Simulation summary

WMo3S3Se5 (P3m1, no. 156), nitrogen incorporated on the sulfur sublattice (site 3 of 3), 11.1% N-doped | PBE+D3(BJ) | cell parameter a: 3.221 Å | unit-cell edge length c: 24.86 Å | mean distance between the dopant and its 3 nearest neighbours: 2.022 Å | relative change in mean atomic volume: -1.071 %
InGaS3 (11-20) (R3c, no. 161), 6.4 Å thick | optB88-vdW | ionisation energy: 6.38 eV
Ca3NbO4 (Pm-3m, no. 221) | PBEsol | cell parameter a: 4.626 Å | calculated density: 4.648 g/cm3 | average nearest-neighbor distance: 2.313 Å | mean interatomic distance between calcium and its 6 nearest neighbouring atoms: 2.313 Å
HfGeO4 (Cmmm, no. 65), neutral hydrogen interstitial defect, supercell size: 24 atoms, reference: pure elements | r²SCAN (remark: doubtful: it includes the strain energy of another functional's geometry) | formation energy: 1.06 eV
MnCo2 (P-3m1), (0001) surface, 5.9 Å film | LDA (remark: doubtful) | E_vac − EF: 5.19 eV
La3ScIn2 (P-3m1, no. 164) | PET-MAD-S 1.6 (machine-learned potential) | formation energy per atom: -0.45 eV/atom
ZnTe (P63mc, no. 186) | PBEsol | cell parameter a: 4.286 Å | unit-cell edge length c: 14.05 Å | calculated density: 5.734 g/cm3 | average nearest-neighbor distance: 2.625 Å | shortest interatomic distance: 2.623 Å; vs observed: ZnTe (zincblende, F-43m): density 5.636 g/cm³
La3Mg, (111)-oriented film, t ≈ 9 Å, outermost La atoms replaced with Pt | LDA | E_vac − EF: 4.26 eV